Relaxed structures from a DFT study of an adatom of Sn on free-standing monolayer InSe

They can include metastable forms and reference structures, such as a clean host or a free molecule. Learned potentials proposed many of the starting structures, and made any amorphous part.

A slab (In72Se72Sn, charge -1, net moment 1 μB), relaxed in r2SCAN+rVV10:
145
Lattice="24.0428 0 0 -12.0214 20.8217 0 0 0 21" pbc="T T F"
Se 16.038 2.374 6.9
Se 10.025 12.716 6.947
Se 7.963 16.184 6.906
Se 12.086 16.167 6.864
Se 1.946 19.624 6.867
Se -0.02 2.319 7.029
Se 3.99 2.318 7.022
Se 8.003 2.318 6.994
Se 12.02 2.315 6.978
Se -2.016 5.757 7.047
Se 1.992 5.779 7.027
Se 5.997 5.786 7.009
Se 10.008 5.789 6.989
Se 14.018 5.799 6.986
Se 18.035 5.778 7.021
Se -4.001 9.243 7.018
Se -0.004 9.243 7.023
Se 3.998 9.251 7.013
Se 8.002 9.258 6.998
Se 12.017 9.255 6.982
Se 16.035 9.256 6.99
Se -5.995 12.717 6.993
Se -1.997 12.718 7.012
Se 2.006 12.727 7.022
Se 5.989 12.726 6.995
Se 14.042 12.714 6.968
Se -7.997 16.194 6.98
Se -4.005 16.191 6.99
Se 0.001 16.189 7.006
Se 4.018 16.225 7.028
Se 5.998 19.647 7.007
Se -10.018 19.673 6.976
Se -6.014 19.672 7
Se -2.016 19.668 6.992
Se 9.972 19.731 7.007
Se 20.002 2.256 7.093
In 10.024 17.326 8.031
In 15.944 0.026 8.202
In 14.055 3.456 8.238
In -8.005 13.877 8.248
In 8.02 13.908 8.202
In 12.025 13.89 8.206
In 14.02 17.348 8.222
In 0.039 20.801 8.235
In 8.02 0.004 8.273
In 17.994 3.448 8.312
In 21.992 3.431 8.323
In 1.98 3.465 8.303
In 6.008 3.47 8.281
In 10.026 3.466 8.257
In -0.017 6.93 8.303
In 3.997 6.942 8.291
In 8.011 6.942 8.271
In 12.02 6.94 8.262
In 16.026 6.937 8.269
In 20.022 6.928 8.305
In -6.009 10.405 8.275
In -2.005 10.409 8.292
In 1.998 10.417 8.291
In 6.001 10.425 8.277
In 10.017 10.421 8.251
In 14.026 10.406 8.253
In -3.999 13.883 8.274
In 0.003 13.892 8.29
In 4.007 13.929 8.284
In -6 17.353 8.264
In -1.998 17.354 8.265
In 2.012 17.389 8.272
In -8.023 20.815 8.275
In 12.005 20.806 8.263
In 6.025 17.381 8.419
In 7.917 20.757 8.472
In 10.04 17.315 10.783
In 0.066 0.001 11.05
In 14.065 3.436 11.027
In 10.031 3.464 11.04
In 12.023 6.936 11.045
In 10.018 10.418 11.036
In 14.016 10.42 11.037
In -8.01 13.881 11.031
In 8.022 13.861 10.992
In 12.016 13.896 10.996
In 14.015 17.349 11.012
In -6.006 17.356 11.047
In -2.001 17.363 11.048
In 4.315 20.702 10.958
In 0.108 20.81 11.025
In 8.052 0.004 11.056
In 21.985 3.416 11.104
In 1.984 3.464 11.087
In 6.014 3.469 11.065
In 17.98 3.488 11.11
In -0.018 6.933 11.086
In 4 6.944 11.076
In 8.015 6.942 11.055
In 20.022 6.933 11.089
In 16.011 6.955 11.054
In -6.013 10.412 11.061
In -2.004 10.417 11.076
In 2 10.425 11.075
In 6.006 10.428 11.06
In -4 13.89 11.059
In 0.013 13.902 11.074
In 4.027 13.946 11.065
In 2.009 17.392 11.071
In -7.996 20.816 11.061
In 19.312 0.05 11.273
In 5.7 17.888 11.251
Se 9.903 19.662 12.027
Se 7.966 16.291 12.087
Se 4.008 2.307 12.339
Se 8.023 2.318 12.331
Se 12.032 2.31 12.293
Se 16.004 2.257 12.314
Se 6.012 5.786 12.339
Se 10.017 5.781 12.321
Se 14.016 5.775 12.31
Se -4.012 9.264 12.347
Se 4.01 9.262 12.344
Se 8.018 9.263 12.322
Se 12.016 9.261 12.314
Se 16.011 9.277 12.328
Se -6.015 12.734 12.325
Se -2.001 12.736 12.342
Se 2.019 12.737 12.336
Se 6.034 12.749 12.322
Se 10.029 12.742 12.297
Se 14.009 12.747 12.294
Se -8.029 16.198 12.3
Se -4.011 16.204 12.33
Se -0.013 16.217 12.334
Se 11.971 16.222 12.251
Se -9.99 19.635 12.341
Se -5.986 19.666 12.328
Se -1.951 19.682 12.303
Se 2.13 19.716 12.289
Se -0.009 2.285 12.367
Se 19.982 2.376 12.434
Se -2.013 5.768 12.355
Se 2 5.783 12.357
Se 17.997 5.827 12.361
Se -0.002 9.256 12.352
Se 3.952 16.197 12.4
Se 6.674 19.326 13.489
Sn 8.856 18.106 14.136

A slab (In72Se72Sn, charge -1, net moment 1 μB), relaxed in r2SCAN+rVV10:
145
Lattice="24.0428 0 0 -12.0214 20.8217 0 0 0 21" pbc="T T F"
Se 4.09 2.266 6.721
Se 1.996 5.887 6.683
Se 8.069 2.302 6.808
Se 12.049 2.309 6.823
Se 16.044 2.304 6.84
Se 6.018 5.797 6.821
Se 10.033 5.802 6.828
Se 5.999 19.653 6.842
Se 14.036 5.803 6.852
Se 18.039 5.822 6.858
Se -4.011 9.246 6.909
Se -0.019 9.246 6.887
Se 4.018 9.275 6.86
Se 8.024 9.283 6.854
Se 12.027 9.287 6.87
Se 16.024 9.284 6.888
Se -6.022 12.74 6.907
Se -2.011 12.711 6.896
Se 2 12.719 6.875
Se 6.021 12.736 6.889
Se 10.026 12.763 6.912
Se 14.018 12.762 6.906
Se -8.038 16.231 6.928
Se -4.01 16.186 6.887
Se 0.001 16.178 6.876
Se 4.013 16.188 6.89
Se 8.02 16.212 6.897
Se 12.021 16.239 6.926
Se -1.983 19.646 6.851
Se -5.998 19.656 6.873
Se 2.015 19.654 6.863
Se 0.04 2.385 6.961
Se 20.106 2.371 6.971
Se -2.011 5.7 7.028
Se -10.044 19.732 6.957
Se 10.047 19.71 7.012
In 6.023 3.448 8.049
In 8.033 0.004 8.113
In 12.032 0.005 8.118
In 16.04 -0.001 8.137
In 19.987 0.027 8.15
In 10.044 3.477 8.092
In 14.042 3.474 8.106
In 18.028 3.502 8.125
In 2.184 3.601 8.071
In 0.049 6.907 8.14
In 3.968 6.919 8.081
In 8.015 6.948 8.1
In 12.025 6.957 8.12
In 16.036 6.956 8.143
In 1.999 10.395 8.141
In 6.012 10.411 8.147
In -2 17.346 8.147
In 2.001 17.346 8.147
In 4.032 0.049 8.155
In 20.031 6.932 8.2
In -6.009 10.42 8.175
In -2.003 10.397 8.179
In 10.017 10.43 8.151
In 14.022 10.441 8.163
In -8.02 13.914 8.187
In -4.005 13.88 8.173
In 0 13.867 8.158
In 4.002 13.87 8.156
In 8.008 13.906 8.177
In 12.025 13.929 8.193
In -10.032 17.427 8.209
In -6.003 17.367 8.17
In 6.013 17.365 8.161
In 10.008 17.374 8.211
In 0.015 0.11 8.354
In -1.906 3.406 8.399
In 2.014 3.214 10.837
In 6.064 3.46 10.833
In 8.063 0.007 10.899
In 12.037 0.005 10.903
In 16.03 -0.001 10.928
In 19.93 0.021 10.915
In 10.047 3.479 10.875
In 14.016 3.477 10.888
In 17.976 3.506 10.898
In 0.018 6.836 10.93
In 3.927 6.817 10.873
In 8.009 6.948 10.882
In 12.015 6.959 10.904
In 16.021 6.959 10.928
In 1.994 10.361 10.925
In 5.984 10.362 10.93
In 10.011 10.425 10.935
In 14.019 10.44 10.946
In 3.992 13.849 10.94
In 0.001 13.853 10.943
In -1.997 17.341 10.932
In 1.996 17.338 10.93
In 4.11 0.022 10.956
In 20.016 6.922 10.98
In -6.012 10.423 10.96
In -1.997 10.367 10.962
In -8.024 13.927 10.971
In -3.997 13.867 10.957
In 7.987 13.87 10.964
In 12.026 13.927 10.98
In 5.994 17.347 10.951
In 9.979 17.289 10.996
In -5.995 17.355 10.953
In -10.054 17.48 10.992
In 0.508 0.763 11.051
In 22.06 3.318 11.251
Se 10.111 19.763 11.889
Se 6.012 5.77 12.12
Se 4.159 2.338 12.197
Se 8.071 2.325 12.153
Se 12.028 2.319 12.173
Se 15.984 2.319 12.183
Se 1.977 5.577 12.154
Se 10.014 5.79 12.16
Se 14.008 5.788 12.176
Se 17.985 5.792 12.236
Se 0.01 9.18 12.2
Se 3.985 9.16 12.165
Se 8.014 9.243 12.195
Se -4.022 9.256 12.243
Se 12.015 9.262 12.203
Se 16.012 9.269 12.218
Se -6.019 12.742 12.232
Se -1.995 12.695 12.225
Se 1.997 12.679 12.212
Se 5.987 12.679 12.216
Se 10.014 12.735 12.224
Se 14.022 12.744 12.241
Se -8.03 16.249 12.224
Se -3.989 16.183 12.223
Se 0.002 16.174 12.209
Se 3.989 16.168 12.208
Se -5.916 19.66 12.22
Se -1.968 19.661 12.189
Se 2.001 19.658 12.191
Se 19.834 2.28 12.278
Se -2.021 5.786 12.254
Se 7.963 16.169 12.272
Se 12.025 16.23 12.28
Se 5.971 19.639 12.251
Se -9.939 19.776 12.27
Se -0.6 2.019 13.151
Sn 21.887 0.197 14.317

A slab (In72Se72Sn, charge -1, net moment 1 μB), relaxed in HSE06:
145
Lattice="24.2335 0 0 -12.1167 20.9868 0 0 0 21" pbc="T T F"
Se 16.159 2.395 6.921
Se 8.032 16.31 6.942
Se 12.185 16.292 6.88
Se 1.959 19.78 6.892
Se 4.018 2.335 7.037
Se 8.063 2.336 7.008
Se 12.11 2.334 6.989
Se 2.005 5.821 7.047
Se 6.042 5.831 7.025
Se 10.084 5.835 7.001
Se 14.127 5.847 6.997
Se 18.176 5.824 7.035
Se -4.032 9.314 7.033
Se -0.004 9.313 7.041
Se 4.029 9.324 7.033
Se 8.063 9.332 7.014
Se 12.11 9.331 6.993
Se 16.162 9.328 7.001
Se -6.042 12.816 7.004
Se -2.011 12.816 7.027
Se 2.023 12.826 7.043
Se 6.04 12.83 7.021
Se 10.1 12.819 6.969
Se 14.153 12.815 6.98
Se -8.059 16.321 6.991
Se -4.037 16.318 7.002
Se -0.002 16.316 7.02
Se 4.042 16.347 7.045
Se -10.102 19.829 6.999
Se -6.064 19.826 7.011
Se -2.034 19.822 7.004
Se 6.041 19.808 7.012
Se 10.047 19.886 7.045
Se -0.025 2.33 7.06
Se 20.157 2.272 7.121
Se -2.033 5.797 7.068
In 10.114 17.461 8.031
In 16.073 0.025 8.205
In 10.103 3.493 8.247
In 14.158 3.488 8.23
In 10.095 10.502 8.244
In 14.137 10.487 8.242
In -8.067 13.986 8.238
In 8.084 14.017 8.216
In 12.123 13.996 8.2
In 14.136 17.483 8.217
In 0.033 20.969 8.229
In 8.082 0.002 8.263
In 1.994 3.489 8.303
In 6.052 3.496 8.274
In 18.132 3.478 8.309
In 22.163 3.456 8.328
In -0.019 6.982 8.302
In 4.026 6.995 8.287
In 8.072 6.997 8.263
In 12.113 6.996 8.25
In 16.151 6.992 8.26
In 20.179 6.981 8.3
In -6.056 10.486 8.265
In -2.021 10.489 8.287
In 2.012 10.497 8.289
In 6.048 10.508 8.275
In -4.03 13.992 8.264
In 0.003 14.001 8.285
In 4.038 14.037 8.286
In -6.047 17.49 8.254
In -2.014 17.491 8.257
In 2.023 17.523 8.271
In -8.086 20.979 8.269
In 12.099 20.966 8.278
In 6.06 17.53 8.408
In 7.963 20.919 8.481
In 10.148 17.444 10.793
In 10.106 3.492 11.044
In 14.161 3.477 11.032
In 12.115 6.993 11.047
In 10.1 10.493 11.044
In 14.13 10.498 11.04
In -8.068 13.988 11.035
In 8.101 13.961 11.021
In 12.121 13.997 11.005
In -10.094 17.479 11.022
In 4.337 20.891 10.982
In 0.1 20.979 11.034
In 8.115 0.002 11.06
In 22.156 3.439 11.123
In 1.998 3.485 11.102
In 6.06 3.495 11.072
In 18.11 3.521 11.121
In -0.022 6.984 11.1
In 4.03 6.996 11.086
In 8.076 6.995 11.062
In 16.135 7.01 11.059
In 20.179 6.987 11.099
In -6.059 10.493 11.065
In -2.02 10.498 11.085
In 2.013 10.503 11.086
In 6.054 10.509 11.073
In -4.03 13.998 11.064
In 0.013 14.01 11.083
In 4.055 14.051 11.083
In -6.048 17.491 11.052
In -2.014 17.501 11.055
In 2.028 17.532 11.084
In -12.042 20.97 11.082
In -8.053 20.979 11.069
In 19.424 0.054 11.293
In 5.743 18.01 11.267
Se 10.004 19.79 12.032
Se 8.062 16.41 12.08
Se 12.09 16.335 12.242
Se 4.042 2.322 12.329
Se 8.085 2.335 12.313
Se 12.12 2.332 12.28
Se 16.111 2.302 12.307
Se -2.033 5.813 12.348
Se 2.014 5.825 12.346
Se 6.059 5.83 12.325
Se 10.095 5.828 12.304
Se 14.12 5.832 12.296
Se 18.137 5.878 12.349
Se -4.045 9.338 12.333
Se -0.004 9.326 12.342
Se 4.041 9.333 12.333
Se 8.083 9.333 12.309
Se 12.114 9.333 12.299
Se 16.14 9.35 12.312
Se -6.059 12.832 12.308
Se -2.018 12.835 12.328
Se 2.03 12.832 12.328
Se 6.084 12.846 12.317
Se 10.124 12.828 12.292
Se 14.13 12.839 12.278
Se -8.08 16.319 12.286
Se -4.039 16.33 12.314
Se -0.013 16.344 12.321
Se -10.05 19.781 12.335
Se -6.03 19.818 12.312
Se -1.972 19.837 12.29
Se 2.133 19.874 12.277
Se -0.01 2.296 12.361
Se 20.125 2.396 12.422
Se 3.974 16.317 12.401
Se 6.779 19.439 13.473
Sn 8.97 18.224 14.12

A slab (In72Se72Sn, charge -2), relaxed in r2SCAN+rVV10:
145
Lattice="24.0428 0 0 -12.0214 20.8217 0 0 0 21" pbc="T T F"
Se 0.011 2.477 6.627
Se -9.919 19.592 6.737
Se 20.007 2.34 6.796
Se 4.02 2.325 6.899
Se 8.025 2.329 6.929
Se 12.02 2.325 6.944
Se 16.022 2.31 6.943
Se -2.016 5.815 6.908
Se 2.033 5.828 6.921
Se 6.023 5.817 6.948
Se 18.007 5.792 6.948
Se 0.006 9.272 6.947
Se 6.002 19.632 6.917
Se -5.966 19.652 6.911
Se -1.991 19.659 6.931
Se 10.018 5.816 6.966
Se 14.013 5.806 6.962
Se -4.019 9.262 6.953
Se 4.031 9.293 6.986
Se 8.02 9.299 7
Se 12.007 9.294 6.999
Se 16.006 9.274 6.988
Se -6.022 12.723 6.973
Se -2.003 12.722 6.97
Se 2.017 12.734 6.984
Se 6.046 12.78 7.039
Se 10.004 12.787 7.038
Se 13.991 12.762 7.006
Se -8.03 16.188 6.98
Se -4.002 16.182 6.953
Se 0.006 16.188 6.969
Se 4.029 16.206 7.014
Se 1.998 19.657 6.951
Se 10.032 19.736 6.969
Se 8.065 16.281 7.081
Se 11.94 16.275 7.069
In 0.147 0.155 8.012
In 22.046 3.413 8.056
In 1.939 3.45 8.107
In -8.047 20.786 8.109
In 8.027 0.004 8.196
In 12.03 0.001 8.213
In 18.079 3.436 8.184
In 6.004 3.481 8.188
In 10.021 3.487 8.217
In 14.037 3.474 8.217
In -0.003 6.935 8.187
In 16.026 6.946 8.243
In 20.027 6.93 8.208
In 4.012 6.963 8.231
In 8.015 6.975 8.244
In 12.022 6.971 8.248
In -2.007 10.4 8.23
In 2.002 10.419 8.246
In 18.029 10.412 8.246
In -4.014 13.876 8.238
In 0.005 13.879 8.247
In -10.054 17.414 8.227
In -6.019 17.35 8.212
In -2.002 17.351 8.223
In 4.051 20.795 8.205
In 20.019 0.058 8.279
In 6.022 10.465 8.284
In 10.014 10.48 8.286
In 14.012 10.455 8.273
In 4.015 13.906 8.286
In 16.016 13.89 8.26
In 8.031 13.999 8.349
In 12.005 13.975 8.313
In 2.017 17.355 8.251
In 6.043 17.396 8.325
In 10.009 17.55 8.574
In 11.918 20.393 10.749
In 4.044 0.021 10.9
In 1.931 3.349 10.902
In 21.999 3.288 10.865
In 8.025 0.003 10.977
In 12.006 -0.001 10.994
In 18.107 3.338 10.974
In 6.013 3.49 10.97
In 10.019 3.487 11
In 14.037 3.473 10.999
In -0.018 6.87 10.968
In 3.983 6.914 11.014
In 16.047 6.91 11.027
In 20.041 6.866 10.989
In 8.01 6.973 11.028
In 12.024 6.968 11.032
In -2.009 10.368 11.015
In 1.986 10.383 11.031
In 18.041 10.381 11.031
In -4.015 13.864 11.023
In -0.004 13.863 11.032
In 16.021 13.871 11.044
In -6.025 17.347 10.995
In -2.012 17.345 11.008
In 2.001 17.348 11.036
In 13.956 17.315 11.036
In 3.996 20.793 10.989
In 6.01 10.455 11.067
In 10.012 10.484 11.069
In 14.018 10.45 11.058
In 4.001 13.883 11.069
In 11.977 14.027 11.099
In 8.047 14.064 11.14
In 6.039 17.363 11.129
In 8.117 20.434 11.102
In 10.022 18.291 11.402
Se -0.039 2.04 12.088
Se 20.082 2.125 12.215
Se 3.996 2.316 12.197
Se 16.029 2.306 12.249
Se -1.999 5.626 12.182
Se 1.976 5.682 12.22
Se -5.998 19.68 12.236
Se 8.007 2.321 12.255
Se 12.016 2.321 12.268
Se 18.048 5.697 12.253
Se 6.009 5.782 12.282
Se 10.014 5.794 12.289
Se 14.02 5.782 12.293
Se -4 9.185 12.283
Se -0.016 9.18 12.276
Se 3.995 9.23 12.299
Se 16.029 9.235 12.298
Se 8.014 9.269 12.325
Se 12.015 9.271 12.32
Se -6.004 12.695 12.306
Se -2.013 12.687 12.29
Se 1.979 12.689 12.316
Se 6.019 12.759 12.339
Se 14.007 12.759 12.324
Se -8.005 16.192 12.284
Se -4.016 16.187 12.28
Se -0.025 16.181 12.294
Se 3.963 16.181 12.338
Se 11.948 16.321 12.336
Se -9.887 19.672 12.269
Se -2.018 19.666 12.275
Se 1.953 19.673 12.284
Se 10.018 12.767 12.367
Se 8.063 16.336 12.408
Se 5.864 19.669 12.385
Se 10.501 19.304 14.126
Sn -11.592 20.761 14.373

A slab (In72Se72Sn, charge -2), relaxed in r2SCAN+rVV10:
145
Lattice="24.0428 0 0 -12.0214 20.8217 0 0 0 21" pbc="T T F"
Se 7.951 16.14 6.789
Se 5.931 19.635 6.785
Se 12 2.313 6.946
Se 20.07 2.363 6.909
Se 14.023 5.786 6.928
Se 8.004 9.237 6.947
Se 12.022 9.251 6.931
Se 16.04 9.262 6.937
Se 5.994 12.689 6.934
Se 12.08 16.199 6.918
Se 1.964 19.668 6.932
Se 7.975 2.306 7.016
Se 16.039 2.316 6.951
Se 5.985 5.754 7.015
Se 10.001 5.774 6.955
Se 18.043 5.803 6.953
Se -3.994 9.25 6.981
Se -0.002 9.218 7.021
Se 3.988 9.218 6.988
Se -6.009 12.74 6.986
Se -2.01 12.722 6.989
Se 1.988 12.705 6.966
Se 10.026 12.732 6.957
Se 14.046 12.726 6.959
Se -4.042 16.213 7.025
Se -0.026 16.192 6.966
Se 3.987 16.183 6.95
Se -2.045 19.666 6.99
Se 3.954 2.283 7.105
Se -1.984 5.733 7.076
Se 1.977 5.714 7.072
Se -8.049 16.236 7.082
Se -6.084 19.676 7.076
Se 9.953 19.626 7.321
Se -0.027 2.099 7.41
Se -10.211 19.744 7.406
In 6.055 17.378 8.138
In 12.008 -0.001 8.23
In 10.006 3.464 8.241
In 14.029 3.465 8.202
In 18.081 3.459 8.212
In 8.003 6.934 8.241
In 12.02 6.939 8.207
In 16.032 6.943 8.207
In -6.008 10.412 8.237
In 6.003 10.399 8.231
In 10.015 10.416 8.206
In 14.029 10.412 8.21
In 0.002 13.883 8.247
In 4.011 13.873 8.216
In 7.994 13.921 8.183
In 12.036 13.928 8.22
In 1.998 17.359 8.215
In 4.033 20.783 8.18
In 19.82 0.051 8.29
In 5.97 3.447 8.319
In -0.003 6.913 8.341
In 3.981 6.914 8.293
In 20.038 6.93 8.27
In -2.002 10.406 8.269
In 2.001 10.403 8.266
In -4.011 13.886 8.272
In 16.02 13.888 8.277
In 9.954 17.141 8.292
In -6.038 17.364 8.347
In -2.013 17.354 8.268
In -4.043 20.813 8.295
In 1.97 3.427 8.442
In 21.987 3.41 8.395
In 13.947 17.337 8.401
In -8.069 20.815 8.444
In 11.79 20.682 9.051
In 6.129 17.422 10.944
In 12.061 0.002 11.013
In 10.028 3.471 11.024
In 14.029 3.47 10.982
In 18.041 3.508 10.999
In 8.021 6.949 11.024
In 12.025 6.942 10.991
In 16.024 6.958 10.988
In -6.003 10.415 11.023
In 6.034 10.445 11.014
In 10.02 10.413 10.986
In 14.038 10.397 10.991
In 0.027 13.897 11.031
In 4.047 13.904 10.998
In 12.06 13.867 11.006
In 8.042 13.963 10.971
In 2.043 17.374 10.997
In 4.091 20.803 10.969
In 20.09 0.165 11.078
In 6.013 3.472 11.104
In 0.011 6.94 11.126
In -4.008 6.958 11.055
In 4.019 6.978 11.075
In -1.991 10.422 11.052
In 2.022 10.434 11.05
In -8 13.871 11.061
In -3.991 13.887 11.056
In 10.188 17.319 11.08
In -6.007 17.361 11.132
In -1.975 17.355 11.053
In -3.969 20.815 11.077
In 4.062 0.01 11.218
In 21.958 3.448 11.19
In 2.039 3.514 11.216
In 13.964 17.297 11.197
In 10.594 20.001 11.607
Se 16.023 2.312 12.231
Se 10.013 12.719 12.236
Se 4.085 16.24 12.209
Se 8.054 2.323 12.337
Se 12.038 2.321 12.284
Se 6.037 5.815 12.335
Se 10.033 5.792 12.287
Se 14.024 5.786 12.261
Se 17.993 5.833 12.293
Se 12.023 9.25 12.264
Se -4.007 9.283 12.318
Se 0.017 9.298 12.34
Se 4.043 9.308 12.32
Se 8.029 9.264 12.287
Se 16.03 9.253 12.284
Se -5.984 12.708 12.321
Se -1.973 12.741 12.317
Se 14.05 12.663 12.3
Se 2.04 12.761 12.3
Se 6.047 12.754 12.269
Se -3.96 16.187 12.344
Se 0.05 16.208 12.3
Se 8.049 16.223 12.29
Se -1.939 19.67 12.322
Se 2.046 19.682 12.268
Se 6.049 19.682 12.292
Se -2.03 5.848 12.378
Se 2.057 5.886 12.422
Se -7.973 16.14 12.383
Se -5.896 19.661 12.424
Se 4.067 2.351 12.476
Se 19.899 2.449 12.472
Se 0.017 2.551 12.501
Se 12.069 16.008 12.475
Se -9.793 19.558 12.518
Sn 0.935 0.543 14.174
Se 10.775 20.099 14.215

A slab (In72Se72Sn, charge -2), relaxed in r2SCAN+rVV10:
145
Lattice="24.0428 0 0 -12.0214 20.8217 0 0 0 21" pbc="T T F"
Se 7.951 16.14 6.796
Se 5.934 19.637 6.795
Se 20.069 2.36 6.918
Se 14.021 5.785 6.94
Se 12.02 9.25 6.942
Se 16.038 9.26 6.949
Se 5.993 12.688 6.944
Se 12.08 16.197 6.919
Se 1.963 19.667 6.94
Se 7.976 2.305 7.021
Se 12 2.312 6.955
Se 16.038 2.316 6.961
Se 5.985 5.754 7.022
Se 10.001 5.774 6.964
Se 18.041 5.802 6.965
Se -3.996 9.248 6.992
Se -0.003 9.216 7.03
Se 3.987 9.218 6.997
Se 8.003 9.236 6.957
Se -6.011 12.737 6.994
Se -2.011 12.719 6.998
Se 1.987 12.702 6.975
Se 10.025 12.731 6.964
Se 14.044 12.723 6.967
Se -4.042 16.209 7.029
Se -0.026 16.189 6.973
Se 3.987 16.182 6.959
Se -2.045 19.664 6.995
Se 3.955 2.283 7.108
Se -1.987 5.732 7.085
Se 1.976 5.715 7.08
Se -8.05 16.234 7.086
Se -6.083 19.674 7.079
Se 9.962 19.63 7.324
Se -0.026 2.105 7.403
Se -10.208 19.744 7.401
In 6.055 17.377 8.146
In 10.006 3.463 8.249
In 14.028 3.464 8.212
In 18.081 3.457 8.222
In 12.018 6.938 8.218
In 16.03 6.942 8.22
In -6.01 10.41 8.247
In 6.002 10.398 8.241
In 10.013 10.416 8.215
In 14.027 10.412 8.221
In 4.009 13.872 8.225
In 7.993 13.922 8.191
In 12.034 13.929 8.226
In 1.997 17.357 8.223
In -0.015 20.819 8.238
In 4.032 20.783 8.188
In 19.827 0.048 8.296
In 5.97 3.446 8.323
In -0.004 6.91 8.349
In 3.98 6.914 8.3
In 8.002 6.933 8.25
In 20.036 6.928 8.281
In -2.003 10.403 8.278
In 2 10.401 8.275
In -4.012 13.884 8.278
In 0.001 13.881 8.255
In 16.018 13.887 8.283
In 9.956 17.144 8.295
In -6.037 17.362 8.349
In -2.014 17.352 8.272
In -4.043 20.811 8.298
In 1.97 3.426 8.446
In 21.988 3.407 8.401
In 13.946 17.338 8.401
In -8.068 20.814 8.445
In 11.8 20.692 9.044
In 12.059 0.001 11.02
In 10.027 3.47 11.032
In 14.028 3.468 10.992
In 18.041 3.504 11.009
In 8.02 6.948 11.033
In 12.023 6.941 11.002
In 16.023 6.956 11
In -6.005 10.413 11.033
In 6.031 10.442 11.024
In 10.018 10.413 10.995
In 14.036 10.397 11.002
In 0.024 13.894 11.039
In 4.042 13.901 11.007
In 12.056 13.87 11.013
In 8.035 13.961 10.98
In 2.039 17.371 11.004
In 6.123 17.417 10.952
In 4.087 20.8 10.977
In 20.089 0.15 11.083
In 6.013 3.47 11.108
In 0.009 6.937 11.134
In -4.011 6.956 11.066
In 4.019 6.977 11.082
In -1.993 10.419 11.062
In 2.019 10.431 11.06
In -8.002 13.87 11.067
In -3.993 13.885 11.062
In 10.174 17.317 11.083
In -6.008 17.359 11.134
In -1.977 17.354 11.058
In -3.969 20.813 11.08
In 4.062 0.009 11.219
In 21.958 3.44 11.197
In 2.038 3.511 11.221
In 13.961 17.293 11.196
In 10.605 19.999 11.592
Se 16.022 2.308 12.239
Se 10.01 12.721 12.242
Se 4.079 16.237 12.218
Se 8.052 2.32 12.342
Se 12.036 2.319 12.293
Se 6.036 5.811 12.342
Se 10.031 5.79 12.297
Se 14.022 5.783 12.273
Se 17.992 5.829 12.304
Se -4.008 9.281 12.329
Se 0.015 9.295 12.35
Se 4.041 9.305 12.331
Se 8.027 9.263 12.296
Se 12.021 9.25 12.274
Se 16.027 9.252 12.295
Se -5.986 12.708 12.329
Se -1.976 12.74 12.325
Se 14.046 12.666 12.307
Se 2.036 12.758 12.309
Se 6.042 12.751 12.279
Se -3.963 16.186 12.35
Se 0.046 16.206 12.308
Se 8.041 16.219 12.3
Se -1.942 19.668 12.328
Se 2.042 19.679 12.276
Se 6.044 19.678 12.299
Se -2.031 5.842 12.383
Se 2.056 5.884 12.426
Se -7.975 16.14 12.386
Se -5.897 19.659 12.425
Se 4.067 2.348 12.48
Se 19.9 2.438 12.478
Se 0.018 2.563 12.522
Se 12.062 16.016 12.478
Se -9.798 19.558 12.514
Sn 0.928 0.533 14.173
Se 10.767 20.095 14.205
